Within r2SCAN+rVV10, initially bare α-MoO3(010), after adsorbing 10.8 HCl per nm² (1.29 nm² cell) (remark: a rebuilt layer, which a real surface needn't reach; from a provisional projection; the slab may be too thin) is found to have a mean O–Mo back-bond ICOHP on the unmodified surface (bonds that stay intact, surface O later lifted and bonded to 2 added H) of -2.73 eV and a ⟨ICOHP⟩ of intact O–Mo back bonds after modification (lifted surface O carrying 2 added H) of -3.30 eV.